When cadmium on the zinc site (Cd_Zn) in InZnSc6 (P4/mmm) (1 out of 4) is calculated with DFT (r2SCAN), the unit cell dimension a is 4.479 Å, the c-axis length is 8.922 Å, the average bond length at the dopant site (12 nearest neighbors) is 3.167 Å and the volume change per atom is 1.040 %.

We ran DFT (r2SCAN) on hafnium on the yttrium site (Hf_Y) in Zn2Ni3Y (Cmmm) (1 out of 6) and found that its electronic DOS in a window of about ±0.4 eV centered on the Fermi energy is 0.600 states/eV per atom.

When AlCdSbSe (11-20) (R3m) (t_film = 10.8 Å) is calculated with hybrid DFT (HSE06), the ionization potential is 5.60 eV.

We ran MS0 on InHfSe2 (11-20) (R3m) (t_film = 3.6 Å) (remark: doubtful: it includes the strain energy of another functional's geometry) and found that its γ_surf is 0.38 J m⁻².